Calculated properties

K3Mn2O8 [R-3m] was studied in HSE06 hybrid DFT, where its theoretical band gap equals 0.18 eV. BeBaTe<sub>2</sub> [C2/c] was studied in HSE06 hybrid DFT, where its theoretical band gap equals 2.20 eV. Si<sub>2</sub>H<sub>6</sub>S [Pnn2] was studied in r2SCAN+rVV10, where its theoretical band gap equals 4.53 eV. Within HSE06 hybrid DFT, K3TcO2(CN)4 [P-1] is found to have a theoretical band gap of 3.90 eV. Ba<sub>2</sub>P<sub>7</sub>I [P2<sub>1</sub>/m] was studied in r2SCAN meta-GGA, where its theoretical band gap equals 1.99 eV. ZrGaSe<sub>3</sub> [P3m1] was studied in HSE06 hybrid DFT, where its theoretical band gap equals 0.72 eV. InK<sub>3</sub>P<sub>2</sub> [Ibam] was studied in HSE06 hybrid DFT, where its theoretical band gap equals 1.54 eV. CuTlLi<sub>2</sub>O<sub>3</sub> [P3m1] was studied in r2SCAN meta-GGA, where its theoretical band gap equals 0.00 eV. BiRa<sub>2</sub>I [I4<sub>1</sub>/amd] was studied in r2SCAN+rVV10, where its theoretical band gap equals 0.77 eV. Within GGA-PBE, As<sub>5</sub>O<sub>6</sub>F<sub>3</sub> [R3] is found to have a theoretical band gap of 4.50 eV. TiCu<sub>4</sub>S<sub>4</sub> [Cm] was studied in GGA-PBE, where its theoretical band gap equals 1.05 eV. Bi<sub>4</sub>PbIn<sub>4</sub> [P3m1] was studied in r2SCAN meta-GGA, where its theoretical band gap equals 0.00 eV. V<sub>16</sub>Cr<sub>3</sub>O<sub>18</sub>F<sub>2</sub> [P-1] was studied in r2SCAN+U, where its theoretical band gap equals 1.06 eV. Within GGA-PBE, Rh<sub>4</sub>Li<sub>3</sub>SiB<sub>2</sub> [P4/mbm] is found to have a theoretical band gap of 0.00 eV. SrBaCl<sub>4</sub> [P-6] was studied in r2SCAN+rVV10, where its theoretical band gap equals 4.93 eV. Tl [Im-3m] was studied in r2SCAN meta-GGA, where its theoretical band gap equals 0.00 eV. Experimentally, Tl (P63/mmc) has a band gap of 0 eV (a metal, no gap). Within r2SCAN meta-GGA, TiGaGe [Fdd2] (no spin) is found to have a theoretical band gap of 0.00 eV. CaBaP<sub>2</sub>O<sub>6</sub> [P312] was studied in HSE06 hybrid DFT, where its theoretical band gap equals 6.15 eV. Au<sub>2</sub>KSbP<sub>2</sub> [C2/c] was studied in HSE06 hybrid DFT, where its theoretical band gap equals 1.04 eV. Within r2SCAN meta-GGA, Au<sub>5</sub>Rb<sub>4</sub> [Pmmm] is found to have a theoretical band gap of 0.00 eV. Within HSE06 hybrid DFT, ZrICl [C2/m] is found to have a theoretical band gap of 1.06 eV. Within HSE06 hybrid DFT, Rb3YF6 [I4/m] is found to have a theoretical band gap of 8.11 eV. La<sub>2</sub>CCl<sub>2</sub> [P-3m1] was studied in HSE06 hybrid DFT, where its theoretical band gap equals 1.13 eV. GaLiSi [P6<sub>3</sub>mc] was studied in HSE06 hybrid DFT, where its theoretical band gap equals 0.00 eV. CrSeCl [F-43m] was studied in GGA-PBE, where its theoretical band gap equals 1.08 eV. Within r2SCAN meta-GGA, antifluorite diberyllium boride is found to have a theoretical band gap of 0.00 eV. Within HSE06 hybrid DFT, SrAuSb [P63/mmc] is found to have a theoretical band gap of 0.00 eV. Within HSE06 hybrid DFT, Tl2TeCl6 [Fm-3m] is found to have a theoretical band gap of 3.10 eV. Within HSE06 hybrid DFT, ThLiON [R-3m] is found to have a theoretical band gap of 4.36 eV. K<sub>2</sub>GeSi [C2/c] was studied in HSE06 hybrid DFT, where its theoretical band gap equals 1.53 eV. Sr2Bi2O3S2 [C2] was studied in r2SCAN meta-GGA, where its theoretical band gap equals 2.15 eV. Within HSE06 hybrid DFT, tribarium tungstate [Fm-3m] is found to have a theoretical band gap of 4.09 eV.